DFT results

formula & space group & functional & calculated E$_{gap}$ [eV] \\
\hline
Al$_{6}$Ge$_{5}$ & R-3c & DD-r2SCANH with spin-orbit coupling & 0.75 \\